DFT results

Calculations on a free-standing (101) slab of tetragonal (P42/nmc) Hf0.5Zr0.5O2 with 6 cation layers (indexed on a 3.6 × 3.6 × 5.2 Å cell, Hf and Zr in alternate planes, bare, doped with 2 La for Hf and 1 O vacancy per 45 Å² cell, dopants in the outermost cation layer) with r2SCAN+rVV10 (remark: this method missed its lab check; the doped film is only metastable; includes the doped film's leaving its phase with the dopants in the middle) yield an E_seg(La) relative to mid-slab sites (negative if the segregated site is preferred) of -0.756 eV per La.
With LDA on r2SCAN+rVV10 geometries, we obtain for a freestanding (100)-oriented HfO2 thin film 6 cation layers thick, cut from the ferroelectric orthorhombic Pca2_1 phase (polar axis ∥ c, uncapped, 1×2 cell, Hf-site La doping in the first subsurface cation plane, 2 La and 1 O vacancy per 51 Å²) (remark: the same calculation in r2SCAN+rVV10 missed its lab check; includes a move of the O vacancy to the surface; the doped film is only metastable with the dopants in the middle) an E_seg(La) relative to mid-slab sites (negative if the segregated site is preferred) of -0.614 eV per La.
Calculations on a free-standing (-111) film of 6 cation layers cut from monoclinic (P21/c) ZrO2 (bare, doped with 2 La for Zr and 1 O vacancy per 44 Å² cell, dopants in the outermost cation layer) with LDA on r2SCAN+rVV10 geometries (remark: the same calculation in r2SCAN+rVV10 missed its lab check) yield an E_seg(La) relative to mid-slab sites (negative if the segregated site is preferred) of -1.367 eV per La.